First-principles data

Calculations on cubic beryllium telluride (F-43m) (temperature: 300, mass of: Be, mass: 84.0) with Boltzmann equation in the hybrid HSE06, with Be's mass set to 84 yield a κ_C/(κ_P + κ_C) at T = 300 K (phonon BTE, HSE06, mass substitution on one element) of 0.00 %, a HSE06-BTE ratio of four-phonon to total scattering for heat-conducting modes at T = 300 K, with the mass of one atomic species altered of 10.0 %, a 50% heat accumulation mean free path Λ_50 at 300 K from the Boltzmann transport equation (HSE06, mass substitution on one element) of 106.7 nm, an a-axis lattice thermal conductivity at 300 K (BTE, HSE06, atomic mass of one element modified) of 34.11 W/m-K, a b-axis lattice thermal conductivity κ_lat at 300 K with mass substitution on one element (HSE06, phonon BTE) of 34.11 W/m-K and a HSE06 phonon thermal conductivity in the c direction at 300 K from the Boltzmann transport equation with the mass of one atomic species changed of 34.11 W/m-K.
Calculations on trigonal Ti6Ga2N (P-3m1) with r²SCAN yield a shear modulus μ of 71 GPa and an elastic modulus (E) of 182 GPa.
Calculations on triclinic AgZn3GaS5 (P1) with MPB, on r²SCAN with the gap of HSE06 yield a short-wavelength limit of anomalous group-velocity dispersion in a waveguide of 714 nm.
Calculations on orthorhombic Ca3Al (Pnma) with r²SCAN yield a shear modulus μ of 14 GPa and an elastic modulus (E) of 36 GPa.
Calculations on tetragonal Cu2InAlS4 (I-4) with r²SCANh (remark: without LO-TO splitting) yield a highest optical phonon frequency at Γ of 431 cm⁻¹.
Calculations on the (0001) surface plane of rhombohedral Ba2CuO2Cl (R-3m) with r²SCAN yield a surface energy of 0.5 J m⁻².
Calculations on tetragonal Pd8Se (I4/mmm) with r²SCAN+rVV10 yield a shear modulus μ of 26 GPa and an elastic modulus (E) of 74 GPa.
Calculations on tetragonal Ta3Mn2 (P4/mmm) with r²SCAN yield a shear modulus μ of 112 GPa and an elastic modulus (E) of 291 GPa.